nitrogen vacancy near the Si$_{4}$O$_{5}$N$_{2}$/Si(001) interface (at a depth of 1.9 Å in amorphous Si$_{4}$O$_{5}$N$_{2}$ from interface 2, 3-fold coordinated by Si) was studied in r2SCAN (remark: one site in one model; the defect moves or rebonds away from this site; a lower state of another sort isn't counted; the same calculation in HSE06 missed its lab check), where its effective correlation energy U (charge 0) equals -0.29 eV. the gas-phase dissociation Si(OH)2(OEt)⁻ → Si(OH)2 + OEt⁻ was studied in ωB97M-V//ωB97X-D3(BJ) (remark: not checked against measurements), where its dissociation energy at 0 K equals 2.55 eV. A surface O atom (bonded to H and Si; donating an H bond to O; 3.2 Å below the surface's top heavy atom; one of 2 alike) of amorphous SiO2 with 2.1 OSiMe3 and 2.1 OH per nm² was studied in PBEsol ΔSCF on r2SCAN+rVV10 geometries (remark: its lab check passed, but had no case like this; one small patch, and a learned potential made the glass; the surface is metastable, as it has a lower form), where its core-level O 1s binding energy (from the vacuum level, calibrated to one measured line) equals 537.04 eV and its core-level O 1s binding-energy shift (relative to the substrate's own line) equals -0.51 eV. Within ωB97M-V//ωB97X-D3(BJ), the gas-phase dissociation IrCp(CO)(OH2)⁺ → IrCp(OH2) + CO⁺ (remark: not checked against measurements; a ground state's spin is unsure) is found to have a dissociation energy at 0 K of 10.74 eV. P segregant at the coincidence interface between Ir(111) and β-Si$_{3}$N$_{4}$(0001) (1.60 nm² of interface per solute atom, surface cell ratio 25:3, relative rotation 30°, residual Si$_{3}$N$_{4}$ strain 3.2% / 3.2%) was studied in RPBE (remark: the same calculation in r2SCAN missed its lab check; an idealized interface, with no sites tried inside the Si3N4; includes a transfer of charge that parted faces wouldn't have), where its Rice-Wang change in the work of separation per solute atom (negative if embrittling) (solute on the Si3N4 fracture surface) equals 0.88 eV. A surface W atom (bonded to H and 10 W; level with the adsorbate-free surface's top heavy atom; one of 3 alike) beside reacted Zr(NMe2)4 (split into C8H23N4Zr (on W) and H (on W)) on adsorbate-free W(110) (surface concentration Γ = 0.88 nm⁻²) was studied in RPBE ΔSCF on r2SCAN+rVV10 geometries (remark: its lab check passed, but had no case like this; other products may be lower), where its core-level W 4f7/2 binding energy (from the Fermi level, calibrated to one measured line) equals 31.16 eV and its core-level W 4f7/2 binding-energy shift (relative to the substrate's own line) equals -0.23 eV. the gas-phase dissociative electron attachment e⁻ + ZnCl2(py) → ZnCl(py)⁻ (as loosely held pieces) + Cl (py: pyridine) was studied in B2GP-PLYP-D3(BJ)//ωB97X-D3(BJ) (remark: not checked against measurements), where its thermochemical threshold energy at 0 K equals 2.98 eV. Within ωB97M-V//ωB97X-D3(BJ), the CF$_{2}$Br⁻ + I dissociation channel of isolated CF$_{2}$BrI⁻ (remark: not checked against measurements) is found to have a dissociation energy at 0 K of 1.19 eV. An O atom (bonded to 2 Ga and 1 Zn; 3.43 Å from the defect) at an O vacancy holding two H (charge +2; as one H on metal and a hydroxyl; the missing O was bonded to 2 Ga and 2 Zn; nearest metals Ga at 1.8 Å, Zn at 2.6 Å, Zn at 2.9 Å, Ga at 3.0 Å and Zn at 3.1 Å) in amorphous Ga-Zn-O with Ga:Zn = 1:1 was studied in r2SCAN (remark: such values missed their lab check; a learned potential made the glass), where its quadrupole coupling C_Q of ¹⁷O equals 6.88 MHz and its field-gradient asymmetry η equals 0.51. Within HISS, the Si dangling bond with one back bond each to Ge, O and Si near the SiO$_{2}$/Si$_{0.5}$Ge$_{0.5}$(001) interface (Si$_{0.5}$Ge$_{0.5}$ strained to Si) (0.7 Å into the Si0.5Ge0.5 from interface 2, total charge 0, reaction: Si• + H2 → Si-H + H) (remark: one path at one site in one model; the released atom ends up bonded, not free; the same calculation in HSE06 missed its lab check) is found to have an energy of the initial state relative to the neutral dangling bond alone and H2 in the gas of 0.56 eV, an energy of the transition state relative to the neutral dangling bond alone and H2 in the gas of 1.17 eV, an energy of the final state relative to the neutral dangling bond alone and H2 in the gas of 0.44 eV and a reaction energy from separated reactants to separated products of 1.14 eV. CH$_{2}$OH on Al/Sc-terminated Al$_{3}$Sc(111) was studied in rev-vdW-DF2, where its net Bader charge on the adsorbate equals -0.73 e, its work function change on adsorption (one adsorbate per 1.16 nm²) equals -0.39 eV and its highest harmonic wavenumber of the adsorbate equals 3614 cm-1. A surface Al atom (bonded to 5 O, and to F of the adsorbate; 3.3 Å below the adsorbate-free surface's top heavy atom) beside reacted ClF3 (split into ClFO (with O from the slab, with no bond to the surface) and 2 × F (on Al)) on a-Al$_{2}$O$_{3}$ functionalized with OH at 7.2 groups/nm² (surface concentration Γ = 0.90 nm⁻²) was studied in r2SCAN+rVV10 (remark: one small patch, and a learned potential made the glass; the surface is metastable, as it has a lower form; other products may be lower), where its shortest bond length Al-O equals 1.78 Å, its longest bond length Al-O equals 2.01 Å and its bond length Al-F (to the adsorbate) equals 1.87 Å. Within r2SCAN+rVV10, strontium-doped Hf$_{0.5}$Zr$_{0.5}$O$_{2}$, antipolar orthorhombic phase (Pbca), 6.25% of cation sites doped, 3.12% of oxygen sites vacant as compensation (fully relaxed, single Hf$_{15}$Zr$_{15}$Sr$_{2}$O$_{62}$ SQS) (remark: not checked against measurements) is found to have a calculated band gap (counting any defect levels) of 4.36 eV. Within r2SCAN-D4//ωB97X-D3(BJ), the gas-phase dissociative ionization e⁻ + AlHEt → AlH + C2H5⁺ + 2 e⁻ (remark: not checked against measurements) is found to have a thermochemical threshold energy at 0 K of 10.12 eV. Within r2SCAN+rVV10, a surface Zn atom (bonded to 3 O, and to Cl of the adsorbate; 1.6 Å below the adsorbate-free surface's top heavy atom) beside intact adsorbed ZnCl2 on bare a-InGaZnO$_{4}$ (surface concentration Γ = 0.86 nm⁻²) (remark: one small patch, and a learned potential made the glass) is found to have a shortest bond length Zn-O of 1.92 Å, a longest bond length Zn-O of 2.01 Å and a bond length Zn-Cl (to the adsorbate) of 2.33 Å. Nb$_{4}$AlC$_{3}$ [P6$_{3}$/mmc, #194] (cell and coordinates from the r²SCAN meta-GGA) was studied in HSE06 + Boltzmann transport with a constant relaxation time (remark: the same calculation in r2SCAN missed its lab check on Hall coefficients for a constant mean free path; so anisotropic that a polycrystal's value can lie far from the mean), where its ordinary weak-field Hall coefficient at 295 K (negative if electron-like) (field along a) equals -7.70 ×10⁻¹⁰ m³/C, its ordinary weak-field Hall coefficient at 295 K (negative if electron-like) (field along c) equals -3.61 ×10⁻¹⁰ m³/C and its ordinary weak-field Hall coefficient at 295 K (negative if electron-like) (averaged over directions) equals -6.34 ×10⁻¹⁰ m³/C.